Calculated properties

With TASK, we obtain for δ-AuSn (space group P63/mmc) a density of states within about 0.2 eV of the Fermi level of 0.291 states/eV per atom and a mean Fermi velocity of 13.08 10⁵ m/s. Calculations on AlIn₂Zr (space group I4/mmm) (using the ZrIn₂Ga cell parameters) with r2SCAN yield a density of states within about 0.2 eV of the Fermi level of 0.299 states/eV per atom, a mean Fermi velocity of 7.186 10⁵ m/s, a Drude plasma energy (mean over directions) of 4.753 eV, a Drude plasma energy (in the basal plane) of 4.898 eV, a Drude plasma energy (along c) of 4.451 eV and a resistivity times mean free path, ρλ (mean over directions) of 18.06 10⁻¹⁶ Ω m². Calculations on Fe₂LaGe₂ (space group I4/mmm) with HSE06 yield a density of states within about 0.2 eV of the Fermi level of 0.318 states/eV per atom. Calculations on CaAuAs (space group P-62m) with mBEEF yield a density of states within about 0.2 eV of the Fermi level of 0.113 states/eV per atom. With AM05, we obtain for PdBaAs (space group P-6m2) a density of states within about 0.2 eV of the Fermi level of 0.673 states/eV per atom and a mean Fermi velocity of 4.187 10⁵ m/s. Calculations on rhombohedral trinickel carbide ((0001)-plane biaxial strain: +2.4%) with MS0 yield a density of states within about 0.2 eV of the Fermi level of 0.600 states/eV per atom, an energy relative to the unstrained cell of 9.238 meV/atom and a mean in-plane stress, positive in tension of 6.355 GPa. Calculations on FeB2 (space group P6/mmm) with PBEsol yield a density of states within about 0.2 eV of the Fermi level of 0.650 states/eV per atom, a mean Fermi velocity of 3.346 10⁵ m/s, a spin polarisation near the Fermi level of -46.68 % and a largest spin moment on one atom of 0.596 μB. With HSE06, we obtain for BaPdAgCd (space group R3m) a density of states within about 0.2 eV of the Fermi level of 0.413 states/eV per atom and a mean Fermi velocity of 6.521 10⁵ m/s. Calculations on GaAgPd₂ (space group P4/mmm) with HSE06 yield a density of states within about 0.2 eV of the Fermi level of 0.239 states/eV per atom and a mean Fermi velocity of 10.55 10⁵ m/s. With PBEsol, we obtain for Ni₄PdSc (space group F-43m) a density of states within about 0.2 eV of the Fermi level of 1.147 states/eV per atom, a shear modulus (Hill average) of 89.30 GPa, a Young's modulus (Hill average) of 231.4 GPa, an elastic constant C11 of 297.4 GPa, an elastic constant C12 of 134.8 GPa and an elastic constant C44 of 95.03 GPa. Calculations on W₂Nb₂CN₃ (space group P3m1) with optB88-vdW yield a density of states within about 0.2 eV of the Fermi level of 0.265 states/eV per atom. With PBEsol, we obtain for InZrSc₂ (space group Pmmm) (remark: doubtful: the average over energy may be far from the value at the Fermi level itself, and can even change the other way) a density of states within about 0.2 eV of the Fermi level of 1.144 states/eV per atom.